First-principles data

[PBEsol] HgMg4Se2Te3 (R3m, No. 160), uniaxial strain ∥ [11-20]: -0.8%: effective mass of electrons = 0.11 m_0
[LDA] intermetallic IrCoNi2Al4 (Pmm2, No. 25): electronic density of states near the Fermi level (within about 0.4 eV) = 0.471 states/eV per atom
[M05] CuAlSSe (Cc, No. 9), P1 ordered phase, 67% dissimilar pairs: computed band-gap energy = 3.81 eV
[HSE06] intermetallic CoRu5Sn6 (C2/m, No. 12), biaxially strained by -2.4% in the (001) plane: net magnetization = 0.39 μB per atom